Computed values

With DFT-HSE06, we obtain for tetragonal Y3Si6N11 (P4bm, no. 100) a calculated electronic band gap of 4.3 eV.

With DFT-r2SCAN, we obtain for triclinic Bi4Co2O9 (P1, no. 1) a formation enthalpy of -1.2 eV/atom.